an isolated Ta adatom at the A-type step (square microfacet) of Ru(0001) was studied in GGA-PBEsol (remark: the same calculation in r2SCAN+rVV10 missed its lab check on barriers), where its upper-terrace diffusion barrier (hopping) equals 0.491 eV, its activation energy for adatom hopping along the foot of the step equals 0.971 eV, its step-descent barrier by hopping, from the upper step edge equals 1.202 eV, its EES (hopping), descent saddle relative to terrace saddle equals 1.044 eV, its step-edge exchange barrier for downward transport, referenced to the adatom at the upper edge equals 0.348 eV and its saddle-point energy for step descent by exchange relative to the terrace-diffusion saddle point equals 0.190 eV.